DFT results

amorphous InGaZnO4 (cooled at 270 K/ps), O atom (bonded to 1 In and 3 Zn; 3.98 Å from the defect) at an O vacancy holding one H (charge -1; as H on metal; the missing O was bonded to 2 In, 1 Ga and 1 Zn; nearest metals In at 1.9 Å, Ga at 1.9 Å, Zn at 2.0 Å, In at 2.7 Å and Ga at 3.6 Å)
functional: DFT-r2SCAN
remark: not checked against measurements; a learned potential made the glass; it may ionize in a larger cell; metals trap two of the electrons, and in HSE06 such forms are almost never as stable as charge +1; without the cell's charged background, about 0.2 eV higher per unit of positive charge; with the core hole its sign may differ
initial-state ΔBE(O 1s) vs. the O mean in the defect-free film: -0.45 eV
O 1s BE shift (initial state only, same atom, defective minus pristine): -0.39 eV

gaseous GeS, name: germanium monosulfide
functional: CCSD(T)//ωB97X-D3(BJ)
vertical ionization potential: 10.32 eV

O-vacancy defect near the interface of an amorphous SiO2 film on amorphous InGaZnO4 (model #2), 1.2 Å into the amorphous InGaZnO4 from interface 1, total charge 0, reaction: the O vacancy + H2 → 2 H on its cations
functional: HISS
remark: one path at one site in one model; an end point may not be fully relaxed; not checked against measurements
relative energy of the initial state (zero: separated neutral site and H2 gas molecule): 0.15 eV
apparent reaction barrier measured from the isolated neutral site and gaseous H2: 1.37 eV

clean (0001) surface of cobalt, reaction Ru(tmm)(CO)3 → C7H5O3Ru* + H* (by C-H scission; Ru(tmm)(CO)3 = tricarbonyl(trimethylenemethane)ruthenium) at a full inhibitor layer of butanethiol (bound by BuSH → C4H9S* + ½ H2; 6.1 per nm²), less one molecule per cell,, simulation cell cross-section 1.47 nm²
functional: rev-vdW-DF2//r²SCAN+rVV10
remark: not checked against measurements
reaction energy with the products still adsorbed, referenced to the separated reactants: 1.09 eV

an extra In atom in amorphous SiOₓ with x = 1.5, charge +3, Fermi level at mid-gap, mean over cells' lowest sites
functional: PBEsol on r²SCAN geometries
remark: not checked against measurements; the glass is a bond-switching model; charge or spin leaves the guest in some cells
formation energy with μ_In = E(bulk In): 6.06 eV
E_sol (ref. free In atom): 3.34 eV

adsorbed CHCHCHCHCH on Ni/Si-terminated NiSi(111)
functional: rev-vdW-DF2
shortest C–Si bond length between adsorbate and surface: 1.84 Å
shortest C–Ni bond length between adsorbate and surface: 2.10 Å
d_max(C-C) within the adsorbate: 1.55 Å

Si3Ge (P-4m2) with Bi on 12.5% of the Ge sites (1.5×10²¹ cm⁻³), ordered alloy, periodic array of neutral dopants, at the undoped r2SCAN lattice, no spin-orbit coupling
functional: DFT-r2SCAN
remark: the same calculation in HSE06 missed its lab check; the sampled k-points may miss some valleys
optical m* for n-type carriers: 0.446 m_0
unscreened plasma frequency: 2.16 eV

gas-phase dissociative ionization e⁻ + Zn(NHMe)2 → Zn(NHMe) + NHMe⁺ (rearranged) + 2 e⁻
functional: PBE0-D3(BJ)//ωB97X-D3(BJ)
remark: not checked against measurements
0 K thermochemical threshold energy: 9.19 eV

OH* on O-precovered Rh(111), 6.0 O nm⁻², cell cross-section 1.01 nm^2
functional: optB88-vdW//rev-vdW-DF2
remark: the same calculation in rev-vdW-DF2 missed its lab check on clean surfaces
formation energy referenced to gas-phase H2O and H2: 0.32 eV
ΔE_ads relative to the clean surface (positive = weaker adsorption): 0.37 eV

gaseous ICN, name: cyanogen iodide
functional: CCSD(T)//ωB97X-D3(BJ)
remark: not checked against measurements
vertical electron affinity EA_v: 0.08 eV
adiabatic EA: 1.58 eV
vertical detachment energy (VDE) of the anion: 3.13 eV

adsorbed WF6 on a bare monoclinic ZrO2 (-111) surface, intact molecule, surface coverage 0.75 nm^-2
functional: r²SCAN+rVV10
remark: at best metastable, as a reacted form is lower in r2SCAN+rVV10
E_def(surface): 1.22 eV
adsorbate contribution to the deformation energy: 3.21 eV
interaction energy between the deformed adsorbate and the deformed surface: -7.06 eV
non-local dispersion part of the adsorption energy: -0.47 eV

beta-N4Si3, Au_Si center, charge 0, spin 1/2, about C1 symmetry, nucleus: N with 2 Si at 1.69 Å and 1 Au at 2.14 Å, with the most spin
functional: DFT-HSE06
remark: the ground state is unsure
site-projected net spin of p character (PAW sphere): 0.253 electrons

fluorinated m-ZrO2(-111) with 18.0 F/nm², reaction Zr(NMe2)* + F* + HNMe2(g) → Zr(NMe2)2* + HF(g) at a top Zr atom (originally bonded to already come out onto the surface, 6.4 Å from its site, and has 6 F), 1.33 nm² cell of a rebuilt version of the surface
functional: HSE06-D3(BJ)//r²SCAN+rVV10
remark: not checked against measurements; includes a rearrangement of the surface; the surface has many rebuilt forms, and lower ones may exist; the surface is metastable, as it has a lower form
reaction energy for uptake of the ligand: 0.88 eV

amorphous gallium zinc oxide with an atomic Ga:Zn ratio of 1:2, Ga atom (bonded to 4 O; 3.65 Å from the defect) at an O vacancy holding one H (charge -1; as H on metal; the missing O was bonded to 2 Ga and 2 Zn; nearest metals Ga at 1.8 Å, Zn at 2.6 Å, Zn at 2.8 Å, Zn at 3.3 Å and Zn at 3.4 Å)
functional: LAK on r²SCAN geometries
remark: such values missed their lab check; a learned potential made the glass; metals trap two of the electrons, and in HSE06 such forms are almost never as stable as charge +1; includes a lasting rearrangement of the glass
C_Q (e²qQ/h) of ⁷¹Ga: 19.7 MHz

O-vacancy defect in a-In-Ga-Zn-O of metal composition In:Ga:Zn = 1:3:6 (atomic)
functional: HISS + transition-state theory with r²SCAN prefactors
remark: a learned potential made the glass; not checked against measurements
standard deviation over samples of the activation energy of the defect's diffusivity at charge +2, 100 to 400 °C: 0.38 eV

amorphous indium gallium zinc oxide with an atomic ratio of In:Ga:Zn = 4:2:3, Zn atom (bonded to 4 O at 1.90 to 2.35 Å), defect-free, melt-quenched sample 4
functional: DFT-r2SCAN
remark: such values missed their lab check; a learned potential made the glass
⁶⁷Zn quadrupolar coupling constant C_Q: 30.5 MHz
asymmetry parameter of the nuclear quadrupole interaction: 0.49

surface reaction CH3CHCH_ads → CH2CHCH_ads + H_ads on HfN(100), Hf/N termination
functional: harmonic transition-state theory on optB88-vdW//rev-vdW-DF2
remark: the same calculation in rev-vdW-DF2 missed its lab check on barriers; the program warned about an electronic state
log10 of the forward rate constant in s⁻¹ at 200 °C: 0.7
log10 of the forward rate constant in s⁻¹ at 300 °C: 2.6
log10 of the forward rate constant in s⁻¹ at 400 °C: 4.0
log10 of the site-normalized backward rate constant in s⁻¹ at unit coverages, 300 °C: -0.1

AlMe3 adsorbed on bare bixbyite In2O3(111), coverage 0.56 per nm², intact
functional: RPA+rSE@PBEsol//r²SCAN+rVV10
remark: not checked against measurements; counts from the monomer, though the vapour can be largely dimers; at best metastable, as a reacted form is lower in r2SCAN+rVV10
binding energy to the surface (negative if bound): -2.20 eV

BCl3 on θ-TaN(0001), clean Ta-terminated slab, coverage 1.12 per nm², reacted: split into BCl2 (on Ta) and Cl (on Ta), 1 B-Cl bond opened
functional: r²SCAN+rVV10
remark: this method missed its lab check; the surface is metastable, as it has a lower form; other products may be lower
reactive chemisorption energy, gas-phase reference (negative = exothermic): -4.60 eV

*SiClCH3 → *SiCH3 + *Cl over Ru(0001)
functional: rev-vdW-DF2
TS Si···Cl distance (bond cleavage): 2.50 Å
magnitude of the imaginary frequency at the transition state in the rigid-slab approximation: 80 cm-1
q_ads(TS), net Bader charge: 0.18 e
ΔZPE‡ (forward): -0.01 eV

gaseous SiF(OH), name: fluoro(hydroxo)silicon
functional: binary-encounter-Bethe (BEB) theory on Hartree-Fock orbitals with an ωB97M-V threshold
remark: not checked against measurements
peak total electron-impact ionisation cross-section: 5.34 Å²
position of the maximum in the electron ionisation cross-section: 88 eV

pristine tungsten (100) surface, one impact of a neutral 8 eV He atom, incidence: normal, impact parameters: 0.90 Å (first-layer W) and 1.31 Å (W, 1.5 Å deep), slab temperature: 0 K, depth origin: topmost host atom, positive downward
functional: r²SCAN molecular dynamics
remark: one trajectory, not a mean
distance of the incident particle from the nearest target atom 19.8 fs into the simulation: 1.74 Å
distance of the incident particle from the nearest target atom 23.9 fs into the simulation: 1.72 Å
distance of the incident particle from the nearest target atom 31.1 fs into the simulation: 2.42 Å
distance of the incident particle from the nearest target atom 38.1 fs into the simulation: 2.75 Å
distance of the incident particle from the nearest target atom 44.9 fs into the simulation: 3.13 Å
distance of the incident particle from the nearest target atom 51.8 fs into the simulation: 3.71 Å

gas-phase dissociative ionization e⁻ + WF5(NEt2) → WF4(NEt2)⁺ + F + 2 e⁻
functional: ωB97M-V//ωB97X-D3(BJ)
remark: not checked against measurements
0 K thermochemical threshold energy: 12.05 eV

the gas-phase dissociation AlMeCl → AlMe + Cl
functional: CCSD(T)//ωB97X-D3(BJ)
remark: not checked against measurements
BDE(0 K): 3.55 eV